The point defect Auᵢ in β-silicon nitride (net spin 0 μB at charge +1 and 1 μB at charge 0) was studied in DD-r2SCAN (remark: such values missed their lab check), where its emission bandwidth at 0 K for electron capture by a center of charge +1 equals 0.66 eV and its FWHM at 0 K of the luminescence from hole capture by a centre of charge 0 equals 0.61 eV.
monoclinic (P21/c) Hf0.5Zr0.5O2 with Ga on 6.25% of the cation sites, Sc on 6.25% of the cation sites and compensating vacancies on 3.12% of the O sites (stress-free, one quasi-random Hf14Zr14Ga2Sc2O62 cell) was studied in LDA (remark: not checked against measurements), where its min(apc, bpc, cpc) equals 5.050 Å, its intermediate-length cell edge in the pseudocubic setting equals 5.133 Å and its longest cell edge in the pseudocubic setting equals 5.212 Å.
Within HSE06 (relaxed in HSE06), an O vacancy in amorphous In-Ga-Zn oxide (In:Ga:Zn = 1:1:4) (156-atom sample no. 2, Fermi level at the conduction band minimum, against ½O2) (remark: a learned potential made the glass; not checked against measurements; corrected for the glass's own relaxation) is found to have a lowest defect formation energy over all sites, charge state +2 of 2.00 eV.
Within PBEsol ΔSCF on r2SCAN+rVV10 geometries, an O atom (in C8H21HfN2O; bonded to H and Hf; accepting an H bond from O) of the adsorbed product of the step O-Hf(NEt2)3* + H2O → O-Hf(NEt2)2(OH)* + HNEt2 (earlier: Hf(NEt2)4 binds at O-H and loses NEt2 as HNEt2) on α-cristobalite SiO2(101) with 4.9 single silanols per nm² (coverage 0.61 per nm²) (remark: not checked against measurements; the product may have lower forms) is found to have an O 1s chemical shift referenced to the oxygen atom bonded to 2 H in the free H₂O molecule of -2.83 eV.
A Ga atom (neighbours O at 1.84, 1.84 and 1.84 Å; H at 1.64 Å; nearest metal Zn at 2.97 Å; 1.64 Å from the defect) at an O vacancy holding two H (charge 0; as two H on metals; the missing O was bonded to 2 In, 1 Ga and 1 Zn; nearest metals In at 1.6 Å, Ga at 1.8 Å, Zn at 2.7 Å, In at 3.3 Å and Ga at 3.8 Å) in amorphous InGaZnO_x (In/Ga/Zn molar ratio 1/3/2) was studied in r2SCAN (remark: not checked against measurements; a learned potential made the glass; the structure isn't a minimum in HSE06; includes a lasting rearrangement of the glass; with the core hole its sign may differ), where its initial-state Ga 1s core-level binding energy shift relative to the Ga average in the defect-free film equals 0.10 eV and its initial-state gallium 1s core-electron binding energy minus that of the same atom without the defect equals 0.51 eV.
A surface Mo atom (bonded to H, O and 10 Mo; 1.1 Å below the adsorbate-free surface's top heavy atom) beside intact adsorbed GeH4 on Mo(110) surface with a 1/2 ML (2×1) oxygen overlayer in threefold sites (coverage 0.89 per nm²) was studied in r2SCAN+rVV10 (remark: at best metastable, as a reacted form is lower), where its r(Mo-H) equals 1.98 Å, its r(Mo-O) equals 2.08 Å, its smallest bonded Mo–Mo distance equals 2.61 Å and its largest bond length d(Mo–Mo) equals 3.22 Å.
Within HSE06, LiPd (P-6m2) (remark: not checked against measurements) is found to have a SF, summed over both spins of 24.6 Å⁻², a Fermi velocity averaged over the Fermi surface of 11.7 ×10⁵ m/s and a g(EF), electronic density of states per atom at the Fermi level of 0.183 states/(eV atom).
the gas-phase reaction Sn(OtBu)4 → Sn(OH)(OtBu)3 + Me2C=CH2 was studied in transition-state theory on PBE0-D3(BJ) (remark: not checked against measurements), where its lg(k∞/s⁻¹) at T = 200 °C equals -10.7, its lg(k∞/s⁻¹) at T = 300 °C equals -6.3 and its lg(k∞/s⁻¹) at T = 400 °C equals -3.2.
a proton bound to O at the head-to-tail 90° domain wall on (101) in tetragonal PbTiO3 (charge +1, defect at (0.5, 0.5, 0) of the non-polar parent's cell, one defect per 89 Å² of wall) was studied in LDA on r2SCAN+rVV10 geometries (remark: not checked against measurements; the periodic cell distorts the wall's potential step; uncorrected for its images' field, which can attract the wall), where its defect-to-DW binding energy (positive means attraction) equals 0.137 eV and its absolute energy difference between the two domains equals 0.027 eV.
hydroxylated monoclinic ZrO2(-111), with 4.5 bridging OH per nm², after adsorbing 6.0 HF per nm² (1.33 nm² cell) was studied in r2SCAN+rVV10 (remark: a rebuilt layer, which a real surface needn't reach; from a provisional projection), where its ⟨ICOHP⟩ of F–Zr bonds, added F bound to 1 Zr equals -4.44 eV and its ⟨ICOBI⟩(F–Zr), added F, CN_Zr = 1 equals 0.51.
Within ωB97M-V//ωB97X-D3(BJ), the gas-phase dissociation Ta(OEt)4⁻ → Ta(OEt)3⁻ + OEt (remark: not checked against measurements; a structure keeps a stray imaginary mode) is found to have an E_diss at 0 K of 4.92 eV.
Within ωB97M-V//r2SCAN+rVV10, the reaction CoCp(CO)2 → Co(CO)2* + C5H5* (CoCp(CO)2 = dicarbonyl(cyclopentadienyl)cobalt) on amorphous Al2O3 with 7.2 OH per nm² (1.11 nm² cell) (remark: r2SCAN+rVV10 missed its lab check on barriers; a higher saddle may lie on the way; includes a surface proton's move; one patch of a glass that a learned potential made; other bonds change too; the saddle covers only part of the step; the slab has a lower form) is found to have a transition-state energy relative to the adsorbed state of 2.08 eV.
Within r2SCAN + SOC + Boltzmann transport with a constant mean free path, Lu₅NiPb₃ (P6₃/mcm) (r2SCAN structure) (remark: not checked against measurements) is found to have a transverse ordinary magnetoresistance Δρ/ρ0 (three-axis mean, B × mean free path = 100 T·nm) of 5.0 %, a transverse ordinary magnetoresistance Δρ/ρ0 (three-axis mean, B × mean free path = 1000 T·nm) of 130 %, an orbital Δρ/ρ (B ∥ I, three-axis average, Bℓ = 100 T nm) of 2.6 % and an orbital Δρ/ρ (B ∥ I, three-axis average, Bℓ = 1000 T nm) of 41 %.
A Mo atom (in ClMoO2; bonded to 2 O and Cl, and to 2 Ge of the surface) of the adsorbed product of the step MoO2Cl2 → MoO2Cl* + Cl* on bare Ge(100), with buckled dimers (p(2×2)) (coverage 0.78 per nm²) was studied in r2SCAN+rVV10 (remark: the product may have lower forms), where its d_min(Mo–O) equals 1.68 Å, its distance from Mo to its farthest bonded O neighbor equals 1.84 Å, its r(Mo-Cl) equals 2.26 Å, its distance from Mo to the nearest surface Ge atom equals 2.54 Å, its d_max(Mo–Ge_surf) equals 2.82 Å and its Δz above the uppermost heavy atom of the adsorbate-free surface equals 0.9 Å.
perovskite-type CaTiO₃ co-doped on the Ti sublattice with 1 Y and 1 Ta per 8 formula units (lowest arrangement found, stress-free, space group P1, pseudocubic axes a ≤ b ≤ c) was studied in LDA (remark: the same calculation in r2SCAN+rVV10 missed its lab check; the cell is polar, so this may be a frozen ferroelectric's response), where its soft phonon frequency for polarization along a equals 100 1/cm, its polar soft-mode frequency ωSM along b equals 69 1/cm, its soft-mode frequency along the c axis equals 125 1/cm, its soft-mode fraction of the ionic dielectric tensor component ε_ion,aa equals 0.31, its soft-mode fraction of the ionic dielectric tensor component ε_ion,bb equals 0.51 and its relative contribution of the soft mode to the lattice dielectric constant along c equals 0.12.
The reaction HfCl4 → HfCl3* + Cl* at a full inhibitor layer of aniline (bound by aniline → C6H6N* + ½ H2; 4.3 per nm²) on pristine (110) surface of NiAl (0.92 nm² cell, gas at 10 Pa) was studied in transition-state theory on optB88-vdW//r2SCAN+rVV10 (remark: not checked against measurements; the inhibitors move aside, over an unknown barrier; the product can fall back, so it assumes a further step that takes 1 s; the top may be a constrained point on the way into the layer; with estimated vibrations), where its log10(net TOF / s⁻¹) at 150 °C, without competing reactions equals -15.9, its log10(net TOF / s⁻¹) at 250 °C, without competing reactions equals -15.2 and its log10(net TOF / s⁻¹) at 350 °C, without competing reactions equals -14.8.
atomic B on the Al-terminated θ-CuAl2(001) surface (1.4 B atoms/nm², most stable site) was studied in rev-vdW-DF2, where its maximum host-atom displacement equals 0.41 Å and its host-lattice strain energy equals 0.58 eV.
An In atom (bonded to 5 O; 3.35 Å from the defect) at an O vacancy holding one H (charge +1; as H on metal; the missing O was bonded to 3 In; nearest metals In at 1.9 Å, In at 2.3 Å, In at 2.4 Å, In at 3.4 Å and In at 4.0 Å) in amorphous In₂O₃ (a-In₂O₃) was studied in r2SCAN (remark: not checked against measurements; a learned potential made the glass; without the cell's charged background, about 0.2 eV higher per unit of positive charge; with the core hole its sign may differ), where its initial-state In 1s core-level binding energy shift relative to the In average in the defect-free film equals -0.01 eV and its initial-state indium 1s core-electron binding energy minus that of the same atom without the defect equals 0.15 eV.
Adsorbed atomic O on bare Co(0001) (coverage 1.19 per nm²) was studied in r2SCAN on r2SCAN+rVV10 geometries, where its work function (WF) of the surface with the adsorbed species equals 5.18 eV.
interstitial O in amorphous In-Zn-O with an In/Zn atomic ratio of 2/1 (at a site where it rests at charge 0 as a peroxide ion, with O bonded to In at 2.21 Å, In at 2.27 Å, In at 2.27 Å, and O bonded to In at 2.09 Å, In at 2.36 Å, In at 2.64 Å) was studied in HSE06 (remark: a learned potential made the glass; not checked against measurements, and a related check on crystals missed; a single hole may be bound too weakly; one site in one model), where its (0/−) defect level below the bottom of the conduction band equals 0.35 eV, its (−/2−) defect level below the bottom of the conduction band equals 1.12 eV, its (0/−) defect level above the top of the valence band equals 1.63 eV and its (−/2−) defect level above the top of the valence band equals 0.86 eV.
The reaction Zn(acac)* + Cl* → Zn vacancy + ZnCl(acac)(g) at a top Zn atom (originally bonded to 4 Cl) on (100)-oriented δ-ZnCl₂ surface (1.82 nm² cell) was studied in ωB97M-V//r2SCAN+rVV10 (remark: not checked against measurements), where its energy to desorb the etch product equals 2.34 eV.
The point defect Rh_Si in c-silicon (in the growth that favours it most, with chemical potentials relative to the elements of -1.72 eV for Rh and 0 eV for Si) was studied in r2SCAN with HSE06 band edges (remark: not checked against measurements), where its charge-state +1 formation energy (EF at the VB maximum) equals 1.69 eV, its charge-state 0 formation energy (EF at the VB maximum) equals 2.31 eV and its defect formation energy at mid-gap equals 2.26 eV.
An O atom (bonded to 2 Ga; 2.65 Å from the defect) at interstitial H (charge -1; as H on metal; nearest metals Ga at 1.5 Å, Ga at 1.9 Å, Ga at 3.1 Å, Ga at 3.6 Å and In at 3.8 Å) in amorphous InGaZnO_x (In/Ga/Zn molar ratio 2/3/1) was studied in r2SCAN (remark: not checked against measurements; a learned potential made the glass; usually not the lowest form at this charge; includes a lasting rearrangement of the glass; without the cell's charged background, about 0.2 eV higher per unit of positive charge; with the core hole its sign may differ), where its initial-state O 1s core-level binding energy shift relative to the O average in the defect-free film equals -0.85 eV and its initial-state oxygen 1s core-electron binding energy minus that of the same atom without the defect equals -0.13 eV.
Cl on S's site in 2H-MoS2 (P63/mmc) (with the pure elements as reservoirs) was studied in HSE06 (remark: not checked against measurements), where its defect formation energy at mid-gap equals 1.17 eV, its stable charge state q at midgap EF equals 1 e, its charge-state +1 formation energy (EF at the VB maximum) equals 0.44 eV, its charge-state 0 formation energy (EF at the VB maximum) equals 1.27 eV and its charge-state -1 formation energy (EF at the VB maximum) equals 2.71 eV.